At the r²SCAN level, ZrGa2-type TiAl2 shows a density of states within about 0.2 eV of the Fermi level of 0.399 states/eV per atom.

At the r²SCAN level, the orthorhombic CoNiB (010) surface [No. 46] (film thickness 4.9 Å) shows a density of states within about 0.2 eV of the Fermi level of 0.655 states/eV per atom, a spin polarisation near the Fermi level of -30.84 % and a largest spin moment on one atom of 1.634 μB.

At the GGA-PBEsol level, the orthorhombic Sr2CuO3 (010) surface [No. 71] (film thickness 6.0 Å) shows a density of states within about 0.2 eV of the Fermi level of 0.375 states/eV per atom.

At the RPBE level, rhombohedral YTaC2 [No. 166] shows a density of states within about 0.2 eV of the Fermi level of 0.166 states/eV per atom.

At the revPBE level, the monoclinic ordered TiSi0.5Ge0.5 (010) surface [No. 12] (film thickness 3.6 Å) shows a density of states within about 0.2 eV of the Fermi level of 1.303 states/eV per atom.

At the GGA-PBE level, the Zr2CAl MAX phase (10-10) surface (film thickness 8.5 Å) shows a density of states within about 0.2 eV of the Fermi level of 0.604 states/eV per atom.

At the GGA-PBE level, the hexagonal Ta2NbN3 (10-10) surface [No. 189] (film thickness 18.0 Å) shows a density of states within about 0.2 eV of the Fermi level of 0.304 states/eV per atom.

According to PBE+rVV10L, a (010)-oriented film of Ca2AgSi (about 8 Å thick, orientation given in the ordered crystal's axes, with gold in place of the outermost silver) has a density of states within about 0.2 eV of the Fermi level of 0.508 states/eV per atom.

At the GGA-PBEsol level, the (001) surface of rutile CrO2 [P42/mnm] (7.2 Å film) shows a density of states within about 0.2 eV of the Fermi level of 0.167 states/eV per atom, a spin polarisation near the Fermi level of 83.05 % and a largest spin moment on one atom of 2.609 μB.

At the revPBE level, the zinc blende TaC (110) surface (film thickness 8.5 Å) shows a density of states within about 0.2 eV of the Fermi level of 0.310 states/eV per atom.

At the GGA-PBE level, Li6AgZn [R-3m] shows a density of states within about 0.2 eV of the Fermi level of 0.439 states/eV per atom.

According to GGA-PBEsol, a (10-10) film of AlCu (about 7 Å thick ({211} on the underlying cubic axes), with Ni for the outermost Cu) has a density of states within about 0.2 eV of the Fermi level of 0.354 states/eV per atom.